Simulation summary

Calculations on hexagonal scandium sulfide (Sc$_{2}$S) (P6$_{3}$/mmc) with r2SCAN yield a shear modulus of 54 GPa and a Young's modulus of 132 GPa.
With r2SCAN+U, we obtain for triclinic Ca$_{12}$Fe$_{8}$HfO$_{48}$Si$_{4}$Zr$_{7}$ (P-1) a shear modulus of 65 GPa and a Young's modulus of 167 GPa.
With r2SCAN+U, we obtain for orthorhombic potassium nickel oxide (K$_{3}$Ni$_{2}$O$_{4}$) (Cmcm) a shear modulus of 21 GPa and a Young's modulus of 54 GPa.
Calculations on cubic erbium antimonide (Er$_{4}$Sb$_{3}$) (I-43d) with r2SCAN+rVV10 yield a shear modulus of 36 GPa and a Young's modulus of 92 GPa.